Simulation summary

formula & system & method & remark & +2/+1 CTL referenced to the 4H-SiC VBM [eV] \\
\hline
carbon at an interstitial site near the interface of nitrided SiO$_{2}$ with the polar basal faces of 4H-SiC & 5.6 Å into the amorphous SiO2 from interface 2, the C face, (000-1), of 4H-SiC against nitrided SiO2, bonded to 2 O + 1 Si at charge +2, bonded to 1 O + 2 Si at charge -2 & HISS & one site in one model; a metastable level in HSE06; not converged with the cell's size; the same calculation in HSE06 missed its lab check & 1.51 \\